Calculated properties

compound, space group, case, functional, remark, result
(0 1 0)-oriented Gd2WO6 surface, P212121, terminated by Gd over O, r2SCAN, -, local moment on the gadolinium atoms nearest the surface 6.80 Bohr magnetons
Ba4O3, P-43m, barium vacancy, r²SCAN+rVV10 with HSE06 band edges, further charges may be stable, trap level Et − Ev (-2/-1) 0.36 eV; trap depth Ec − Et (-2/-1) 0.09 eV
Sr2Hf3O8, C2/m, "La on Sr's site, in the growth that favours it most", r²SCAN with HSE06 band edges, further charges may be stable, defect formation energy of the +1 charge state for EF at the valence band edge -4.72 eV; defect formation energy of the 0 charge state for EF at the valence band edge 0.57 eV
Ag2CdSiTe4, I-42m, substitutional cobalt impurity at the cadmium site, r²SCAN+rVV10 with HSE06 band edges, -, number of unpaired electrons in the +1 charge state 4; number of unpaired electrons in the 0 charge state 3; number of unpaired electrons in the -1 charge state 2
Sr2BiScO6, P21/c, "Bi on Sc's site, in the growth that favours it most", r²SCAN with HSE06 band edges, further charges may be stable, defect formation energy of the +2 charge state for EF at the valence band edge -3.45 eV; defect formation energy of the +1 charge state for EF at the valence band edge -1.28 eV; defect formation energy of the 0 charge state for EF at the valence band edge 0.88 eV
CuAlBr4, P-42c, substitutional silicon impurity at the aluminum site, HSE06, -, trap level Et − Ev (0/+1) 2.31 eV; trap depth Ec − Et (0/+1) 1.68 eV; trap level Et − Ev (-1/0) 2.33 eV; trap depth Ec − Et (-1/0) 1.65 eV
β-Ca3N2, -, "substitutional yttrium impurity at the calcium site, in the growth environment that most promotes this defect", r²SCAN with HSE06 band edges, further charges may be stable, defect formation energy of the +1 charge state for EF at the valence band edge -0.93 eV; defect formation energy of the 0 charge state for EF at the valence band edge 0.77 eV
(10-12)-oriented LaCrTeO6 surface, P-31c, "terminated by 2 O over 2 O and CrTe, from the bulk band edges", r²SCAN+U, -, electron affinity 3.2 eV
Y5Ge3, P63/mcm, dilute-limit Ca incorporation, r2SCAN, it replaces Y; with a chemical potential of -0.33 eV for the replaced atom, solution enthalpy referenced to the pure solute element -0.03 eV
alpha-quartz SiO2, P3221, defect pair of a substitutional nitrogen impurity at the oxygen site and a substitutional arsenic impurity at the silicon site, r2SCAN, the host may rearrange around As_Si–N_O(-2), metastable trap level Et − Ev (-2/-1) 4.80 eV
beta-Si3N4, -, defect pair of the nitrogen vacancy and a substitutional carbon impurity at the nitrogen site, r2SCAN, -, metastable trap level Et − Ev (+1/+2) 0.44 eV; metastable trap level Et − Ev (0/+1) 0.50 eV
(1 0 1)-oriented Ti4IrAg surface, P4/mmm, terminated by Ti over Ti and IrAg, r2SCAN, -, "surface relaxation Δz of the outer Ti atoms (relative to the slab center, outward positive) -0.04 Å"
α-CaSiN2, -, "substitutional aluminum impurity at the silicon site, 8c site (0.18, 0.23, 0.44), most favorable growth conditions for this defect", r²SCAN with HSE06 band edges, further charges may be stable, E_form (EF at midgap) 0.47 eV
delta-BiB3O6, -, "substitutional silicon impurity at the boron site, 4a site (0.07, 0.67, 0.55), most favorable growth conditions for the defect", r²SCAN with HSE06 band edges, further charges may be stable, defect formation energy of the +1 charge state for EF at the valence band edge -1.63 eV; defect formation energy of the 0 charge state for EF at the valence band edge 2.92 eV; defect formation energy of the -1 charge state for EF at the valence band edge 8.36 eV
wadsleyite (Mg2SiO4), Imma, "Li on Mg's site, site 4a at 0 0 0", r²SCAN with HSE06 band edges, further charges may be stable, number of unpaired electrons in the 0 charge state 1; number of unpaired electrons in the -1 charge state 0.00
(1 0 0)-oriented Nb3Al2N surface, P4132, terminated by Nb over Al, r2SCAN, -, surface energy γ 2.5 J m-2